When NbRh2Zn (I4/mmm, no. 139) is calculated with PET-OMat-S (machine-learned potential), the elastic constant C44 is 92.90 GPa, the Poisson's ratio (Hill average) is 0.345, the longitudinal speed of sound in a polycrystal is 5.419 km/s, the transverse speed of sound in a polycrystal is 2.632 km/s and the elastic Debye temperature is 357.4 K.
When CrFe3 (Pm-3n) is calculated with DFT (r2SCAN) (remark: doubtful), the elastic constant C44 is 74.30 GPa, the largest spin moment on one atom is 2.810 μB, the Poisson's ratio (Hill average) is 0.203, the longitudinal speed of sound in a polycrystal is 6.110 km/s, the transverse speed of sound in a polycrystal is 3.730 km/s and the elastic Debye temperature is 533.4 K.
We ran PET-OMat-S (machine-learned potential) on RhPdNi2Sn2 (P4mm, no. 99) and found that its elastic constant C44 is 3.32 GPa and its Poisson's ratio (Hill average) is 0.439.
We ran PET-OMat-S (machine-learned potential) on Fe2RhMn3Ni2 (R3m) and found that its elastic constant C44 is 74.06 GPa, its Poisson's ratio (Hill average) is 0.201, its longitudinal speed of sound in a polycrystal is 5.099 km/s, its transverse speed of sound in a polycrystal is 3.121 km/s and its elastic Debye temperature is 454.5 K.
We ran hybrid DFT (HSE06) on TiZnAl (P63/mmc) and found that its elastic constant C44 is 95.58 GPa, its Poisson's ratio (Hill average) is 0.194, its longitudinal speed of sound in a polycrystal is 6.859 km/s, its transverse speed of sound in a polycrystal is 4.225 km/s and its elastic Debye temperature is 557.9 K.
When Fe4CoPdMn2 (I4/mmm, no. 139) is calculated with PET-OMat-S (machine-learned potential), the elastic constant C44 is 127.4 GPa, the Poisson's ratio (Hill average) is 0.191, the longitudinal speed of sound in a polycrystal is 4.907 km/s, the transverse speed of sound in a polycrystal is 3.032 km/s and the elastic Debye temperature is 438.0 K.
When La2Ru3CoGa4 (P-4m2) is calculated with PET-OMat-S (machine-learned potential), the elastic constant C44 is 20.46 GPa, the Poisson's ratio (Hill average) is 0.375, the longitudinal speed of sound in a polycrystal is 4.072 km/s, the transverse speed of sound in a polycrystal is 1.819 km/s and the elastic Debye temperature is 229.5 K.
We ran HISS on TaRuFeAl (F-43m, no. 216) and found that its elastic constant C44 is 191.7 GPa, its Poisson's ratio (Hill average) is 0.219, its longitudinal speed of sound in a polycrystal is 6.666 km/s, its transverse speed of sound in a polycrystal is 3.997 km/s and its elastic Debye temperature is 553.2 K.
We ran SevenNet-l3i5 (machine-learned potential) on IrRhCoCu (P3m1, no. 156) and found that its elastic constant C44 is 34.60 GPa, its Poisson's ratio (Hill average) is 0.372, its longitudinal speed of sound in a polycrystal is 4.520 km/s, its transverse speed of sound in a polycrystal is 2.039 km/s and its elastic Debye temperature is 290.4 K.
We ran PET-OMAD-S (machine-learned potential) on Ti4AlC2S (P-6m2, no. 187) and found that its elastic constant C44 is 122.7 GPa, its Poisson's ratio (Hill average) is 0.200, its longitudinal speed of sound in a polycrystal is 8.182 km/s, its transverse speed of sound in a polycrystal is 5.008 km/s and its elastic Debye temperature is 702.5 K.
We ran PET-MAD-S 1.6+D3(BJ) (machine-learned potential) on RaSnCl6 (R-3, no. 148) and found that its elastic constant C44 is 13.18 GPa, its Poisson's ratio (Hill average) is 0.281, its longitudinal speed of sound in a polycrystal is 3.058 km/s, its transverse speed of sound in a polycrystal is 1.687 km/s and its elastic Debye temperature is 187.0 K.
We ran PET-OMat-S (machine-learned potential) on Pd6NiBi (P4/mmm, no. 123) and found that its elastic constant C44 is 49.36 GPa, its Poisson's ratio (Hill average) is 0.386, its longitudinal speed of sound in a polycrystal is 3.973 km/s, its transverse speed of sound in a polycrystal is 1.715 km/s and its elastic Debye temperature is 229.0 K.
We ran MACE-MPA-0+D3(BJ) (machine-learned potential) on Mg5HgS4Te2 (P3m1, no. 156) and found that its elastic constant C44 is 8.16 GPa, its Poisson's ratio (Hill average) is 0.389, its longitudinal speed of sound in a polycrystal is 4.069 km/s, its transverse speed of sound in a polycrystal is 1.733 km/s and its elastic Debye temperature is 195.8 K.
We ran CHGNet 0.3.0 (machine-learned potential) on Ni3Al (I4/mmm) and found that its elastic constant C44 is 69.51 GPa, its Poisson's ratio (Hill average) is 0.394, its longitudinal speed of sound in a polycrystal is 5.571 km/s, its transverse speed of sound in a polycrystal is 2.327 km/s and its elastic Debye temperature is 349.9 K. Measurements on Ni3Al (L1_2, Pm-3m) find a Poisson's ratio of 0.3. Measurements on Ni3Al (Pm-3m) find a Debye temperature of 360 K (X-ray diffraction).
When ordered PbGe0.5Si0.5 (R3m, no. 160) is calculated with PET-MAD-S 1.6 (machine-learned potential), the elastic constant C44 is 17.51 GPa, the Poisson's ratio (Hill average) is 0.351, the longitudinal speed of sound in a polycrystal is 3.054 km/s, the transverse speed of sound in a polycrystal is 1.462 km/s and the elastic Debye temperature is 155.8 K.
We ran DFT (PBEsol) on HgCd5S4Te2 (P3m1, no. 156) and found that its elastic constant C44 is 12.37 GPa, its Poisson's ratio (Hill average) is 0.371, its longitudinal speed of sound in a polycrystal is 3.543 km/s, its transverse speed of sound in a polycrystal is 1.602 km/s and its elastic Debye temperature is 177.5 K.